Calculated properties

Within r²SCAN+rVV10 on r²SCAN geometries, an extra Cu atom in amorphous SrTiO3 (charge +2, mean over cells) (remark: not checked against measurements; a learned potential made the glass) is found to have a diffusion barrier for 10 Å of travel starting at the global-minimum site of 2.12 eV.